Computed values

Mo2 N5 Sr2 [No. 25]; r²SCAN; real part of the dielectric function at 633 nm 7.0; ε_2 at 633 nm 3.6
Cu1 Pt5 Si1 [No. 123]; r²SCAN; real part of the dielectric function at 633 nm -9.9; ε_2 at 633 nm 21
Bi2 Pd15 Sr2 [No. 166]; r²SCAN; real part of the dielectric function at 633 nm -6.5; ε_2 at 633 nm 21
Ag1 Se3 Te2 [No. 139]; r²SCAN+rVV10; real part of the dielectric function at 633 nm -15; ε_2 at 633 nm 8.9